Calculations on YAsO₃ (P2₁/c) with r²SCAN yield a density of 5.27 g/cm³, an energy above competing phases of 2 meV/atom and a cohesive energy of 5.76 eV/atom.
With r²SCAN, we obtain for In₂K₂As₃ (C2/m) a density of 3.92 g/cm³, an energy above competing phases of 97 meV/atom and a cohesive energy of 2.64 eV/atom.
Calculations on Al₃PtO₆H₂ (P3̄m1) with r²SCAN yield a density of 6.07 g/cm³, an energy above competing phases of 25 meV/atom, a cohesive energy of 5.56 eV/atom and a states at Fermi level of 0.04 per eV per atom.
Calculations on AuO (Pbcn) with r²SCAN yield a density of 11.94 g/cm³, an energy above competing phases of 13 meV/atom and a cohesive energy of 3.24 eV/atom.
With r²SCAN, we obtain for BeZnS₂ (R3m) a density of 3.39 g/cm³, an energy above competing phases of 51 meV/atom and a cohesive energy of 3.85 eV/atom.
Calculations on MgB2C2 (Pbcn) with r²SCAN yield a density of 2.45 g/cm³, an energy above competing phases of 23 meV/atom and a cohesive energy of 6.07 eV/atom.
With r²SCAN, we obtain for DyGaO₃ (dysprosium orthogallate) (R3m) a density of 7.50 g/cm³ and an energy above competing phases of 101 meV/atom.
Calculations on SbSeS₅ (P1) with r2SCAN+rVV10 yield a density of 3.03 g/cm³, an energy above competing phases of 106 meV/atom and a cohesive energy of 2.99 eV/atom.